the gas-phase dissociative electron attachment e⁻ + CF3CF=CH2 → CF3CFCH + H⁻, parent molecule: 2,3,3,3-tetrafluoropropene; ωB97M-V//ωB97X-D3(BJ) (remark: not checked against measurements); thermodynamic threshold energy at 0 K 4.18 eV
gas-phase DEA reaction MoO2ClBr + e⁻ → MoOClBr⁻ + O; PBE0-D3(BJ)//ωB97X-D3(BJ) (remark: not checked against measurements); thermodynamic threshold energy at 0 K 3.84 eV
S(O)H⁺ formation from gas-phase HSO2 (e⁻ + HSO2 → S(O)H⁺ + O + 2e⁻); B2GP-PLYP-D3(BJ)//ωB97X-D3(BJ) (remark: not checked against measurements); thermodynamic threshold energy at 0 K 13.73 eV
dissociative attachment process e + ZrF4 → F⁻ + ZrF3 in the gas phase; B2GP-PLYP-D3(BJ)//ωB97X-D3(BJ) (remark: not checked against measurements); thermodynamic threshold energy at 0 K 3.35 eV
dissociative attachment process e + NI3 → I⁻ + NI2 in the gas phase; PBE0-D3(BJ)//ωB97X-D3(BJ) (remark: not checked against measurements); thermodynamic threshold energy at 0 K -2.09 eV
gas-phase ion-pair dissociation e⁻ + MoCl2(NH2) → MoCl(NH2)⁺ + Cl⁻ + e⁻; r2SCAN-D4//ωB97X-D3(BJ) (remark: not checked against measurements); thermodynamic threshold energy at 0 K 8.27 eV
gas-phase ion-pair formation e⁻ + InCl(NEtMe) → In(NEtMe)⁺ + Cl⁻ + e⁻; ωB97M-V//ωB97X-D3(BJ) (remark: not checked against measurements); thermodynamic threshold energy at 0 K 5.68 eV
the gas-phase dissociative electron attachment e⁻ + WOI → WO + I⁻; ωB97M-V//ωB97X-D3(BJ) (remark: not checked against measurements; a ground state's spin is unsure); thermodynamic threshold energy at 0 K 0.01 eV
the gas-phase dissociative ionization e⁻ + BCl2(NEt2) → BCl(NEt2)⁺ + Cl + 2 e⁻; PBE0-D3(BJ)//ωB97X-D3(BJ) (remark: not checked against measurements); thermodynamic threshold energy at 0 K 11.26 eV
gas-phase dissociative ionization e⁻ + SnCl3(NHMe) → SnCl3 + NHMe⁺ (rearranged) + 2 e⁻; B2GP-PLYP-D3(BJ)//ωB97X-D3(BJ) (remark: not checked against measurements); thermodynamic threshold energy at 0 K 8.70 eV
gas-phase dissociative ionization e⁻ + SiPhCl2 → SiCl2 + Ph⁺ + 2 e⁻; B2GP-PLYP-D3(BJ)//ωB97X-D3(BJ) (remark: not checked against measurements); thermodynamic threshold energy at 0 K 10.74 eV
the gas-phase dissociative electron attachment e⁻ + MoF2(NH2) → MoF(NH2) + F⁻; PBE0-D3(BJ)//ωB97X-D3(BJ) (remark: not checked against measurements); thermodynamic threshold energy at 0 K 2.17 eV
the gas-phase dissociative ionization e⁻ + PF5 → PF4 + F⁺ + 2 e⁻; r2SCAN-D4//ωB97X-D3(BJ) (remark: not checked against measurements); thermodynamic threshold energy at 0 K 22.94 eV
dissociative attachment process e + SiFClBr2 → Br⁻ + SiFClBr in the gas phase; ωB97M-V//ωB97X-D3(BJ) (remark: not checked against measurements); thermodynamic threshold energy at 0 K 0.74 eV
dissociative electron attachment to gas-phase Mo(O2CH) giving Mo⁻ + O2CH; ωB97M-V//ωB97X-D3(BJ) (remark: not checked against measurements); thermodynamic threshold energy at 0 K 3.18 eV
gas-phase DEA reaction CH2FCF2 + e⁻ → C2HF3⁻ + H, parent molecule: 1,1,2-trifluoroethyl radical; PBE0-D3(BJ)//ωB97X-D3(BJ) (remark: not checked against measurements); thermodynamic threshold energy at 0 K 2.46 eV
gas-phase electron-impact dissociative ionization e + Nb(NH2)5 → Nb(NH2)4⁺ + NH2 + 2e; ωB97M-V//ωB97X-D3(BJ) (remark: not checked against measurements); thermodynamic threshold energy at 0 K 8.40 eV
the gas-phase dissociative electron attachment e⁻ + SnI4 → SnI3 + I⁻; PBE0-D3(BJ)//ωB97X-D3(BJ) (remark: not checked against measurements); thermodynamic threshold energy at 0 K -0.71 eV
PF3⁺ + Ni(PF3)2 + 2e⁻ fragmentation channel of gas-phase Ni(PF3)3 under electron impact; ωB97M-V//ωB97X-D3(BJ) (remark: not checked against measurements); thermodynamic threshold energy at 0 K 12.86 eV
the gas-phase dissociative ionization e⁻ + BH2(NH3) → BH2⁺ + NH3 + 2 e⁻; CCSD(T)//ωB97X-D3(BJ) (remark: not checked against measurements); thermodynamic threshold energy at 0 K 9.49 eV
the gas-phase dissociative electron attachment e⁻ + Ru(MeCp)(NH2) → Ru(MeCp) + NH2⁻; ωB97M-V//ωB97X-D3(BJ) (remark: not checked against measurements); thermodynamic threshold energy at 0 K 3.27 eV
gas-phase dissociative ionization e⁻ + SiMe3(acac) → SiMe3⁺ + acac + 2 e⁻, acac: acetylacetonato; ωB97M-V//ωB97X-D3(BJ) (remark: not checked against measurements); thermodynamic threshold energy at 0 K 10.33 eV
the gas-phase dissociative electron attachment e⁻ + ZrF4(PMe3) → ZrF3(PMe3) + F⁻; PBE0-D3(BJ)//ωB97X-D3(BJ) (remark: not checked against measurements); thermodynamic threshold energy at 0 K 3.28 eV
gas-phase dissociative ionization e⁻ + TaCl5(NMe3) → TaCl5⁺ + NMe3 + 2 e⁻; ωB97M-V//ωB97X-D3(BJ) (remark: not checked against measurements); thermodynamic threshold energy at 0 K 11.41 eV
S⁻ formation from gas-phase GaS by electron attachment with loss of atomic Ga; r2SCAN-D4//ωB97X-D3(BJ) (remark: not checked against measurements); thermodynamic threshold energy at 0 K 1.64 eV
gas-phase ion-pair dissociation e⁻ + SnF2Br → SnFBr⁺ + F⁻ + e⁻; CCSD(T)//ωB97X-D3(BJ) (remark: not checked against measurements); thermodynamic threshold energy at 0 K 9.63 eV
the gas-phase dissociative ionization e⁻ + Ni(C2H4)(CO) → Ni(CO)⁺ + C2H4 + 2 e⁻; CCSD(T)//ωB97X-D3(BJ) (remark: not checked against measurements; a large triples correction); thermodynamic threshold energy at 0 K 9.50 eV
gas-phase DEA reaction MoH2Cl3 + e⁻ → MoHCl3⁻ + H; ωB97M-V//ωB97X-D3(BJ) (remark: not checked against measurements); thermodynamic threshold energy at 0 K -0.70 eV
electron attachment to an isolated LaCl2(NCO) molecule with dissociation into neutral LaCl2 and the NCO⁻ anion; ωB97M-V//ωB97X-D3(BJ) (remark: not checked against measurements); thermodynamic threshold energy at 0 K 1.82 eV
gas-phase electron-impact dissociative ionization WO2F + e⁻ → O⁺ + WOF + 2e⁻; r2SCAN-D4//ωB97X-D3(BJ) (remark: not checked against measurements); thermodynamic threshold energy at 0 K 21.05 eV
GaCl2(C2H4)⁺ formation from gas-phase GaCl3(C2H4) (e⁻ + GaCl3(C2H4) → GaCl2(C2H4)⁺ + Cl + 2e⁻); PBE0-D3(BJ)//ωB97X-D3(BJ) (remark: not checked against measurements); thermodynamic threshold energy at 0 K 11.19 eV
the gas-phase dissociative ionization e⁻ + GeHEt → GeEt + H⁺ + 2 e⁻; PBE0-D3(BJ)//ωB97X-D3(BJ) (remark: not checked against measurements); thermodynamic threshold energy at 0 K 16.43 eV